First-principles data

At the DSH level, Ba2SrCaS4 (P2/m) shows a calculated band gap of 3.92 eV.
At the vdW-DF-cx level, the (110) surface of TiPdNiGa (F-43m) (6.4 Å film) (remark: doubtful: it includes the strain energy of another functional's geometry) shows a surface energy of 1.85 J/m2.
At the MS0 level, niobium incorporated on the manganese sublattice in MnTe2 (Cmcm) (sublattice concentration 1/8) shows a density of states within about 0.4 eV of the Fermi level of 0.304 states/eV per atom, a spin polarisation near the Fermi level of -10.44 %, a net spin moment of the cell of 2.409 μB and a largest spin moment on one atom of 3.612 μB.
At the HSE06 level, a (0 1 0)-oriented MgCu2SiSSe3 surface (Cm) (slab thickness = 11.9 Å) shows a calculated smallest direct gap of 2.622 eV.
At the MACE-MPA-0+D3(BJ) (machine-learned potential) level, ordered GaTe0.375Se0.625 (P3m1) shows a formation energy of -0.48 eV/atom.
According to r²SCAN+D3(BJ), antimony incorporated on the selenium sublattice in wurtzite ZnSe (P63mc) (sublattice concentration 1/18) has a largest spin moment on one atom of 0.212 μB.
According to PET-OMat-S (machine-learned potential), a neutral Co-on-Sc antisite in Sc2CoAl3 (P63/mmc) (36-atom cell, from the pure elements) has a formation energy of 1.45 eV.
According to HSE06, a (0 1 0)-oriented LaPd8In2 surface (P-1) (slab thickness = 12.3 Å) has a work function of 4.50 eV.
According to HSE06, the (010) surface of Hf5Zn (Cmmm) (6.5 Å film) (remark: doubtful: it includes the strain energy of another functional's geometry) has a surface energy of 2.18 J/m2.
According to PBEsol, a (1 0 1)-oriented Ti3Ru2Pt surface (P4/mmm) (slab thickness = 5.9 Å) has a work function of 3.94 eV.
At the HSE12s level, a (0 1 0)-oriented IrBiP surface (P21/c) (slab thickness = 9.4 Å) (remark: doubtful) shows a work function of 4.71 eV.
At the SevenNet-0 (machine-learned potential) level, MoW4Al (C2/m) shows a formation energy of -0.08 eV/atom.